Calculated properties

compound	system	theory	remark	Zn 2p3/2 core-level binding energy (CLBE, from the surface's pre-adsorption vacuum level, aligned to one measured peak) [eV]
fluorinated hexagonal (wurtzite) ZnO(10$\bar{1}$0) with a surface F density of 11.9 nm⁻²	surface Zn atom (bonded to O and 2 F, and to Cl of the adsorbate; 1.3 Å below the adsorbate-free surface's top heavy atom) beside reacted SiCl4 (split into Cl3Si (on O) and Cl (on Zn)), surface coverage 0.75 nm⁻²	PBEsol ΔSCF on r²SCAN+rVV10 geometries	its lab check passed, but had no case like this; the surface is metastable, as it has a lower form; its calibration, in a metal, may not carry over; other products may be lower	1028.37